Computed values

Formula & Case & Method & Remark & Peak absorption cross section at the oxygen K edge (1st peak out of 2) [Mb] & σ$_{abs}$ at O K-edge peak 2 of 2 [Mb] \\
\hline
InGaZnO$_{4}$ (amorphous, low density, 5.53 g/cm³) & O atom (of a hydroxyl; neighbours In at 2.13 Å (which has 6 O), In at 2.13 Å (5 O); H at 0.972 Å; 0.97 Å from the defect) at interstitial H (charge +1; as a hydroxyl; nearest metals In at 2.6 Å, In at 2.7 Å, Zn at 2.8 Å, Zn at 3.0 Å and In at 3.1 Å), broadened by 1 eV, energy scale aligned to the experimental peak of ZnO & r2SCAN with half a core hole & not checked against measurements; a learned potential made the glass & 1.11 & 1.11 \\
a-InGaO (In:Ga = 2:1) & O atom (neighbours In at 2.09 Å (which has 6 O), In at 2.12 Å (6 O), In at 2.16 Å (6 O)), pristine structure from quench run 3, 1 eV line broadening, absolute energy scale set by the measured peak of ZnO & r2SCAN with half a core hole & not checked against measurements; a learned potential made the glass & 1.34 & 0.88 \\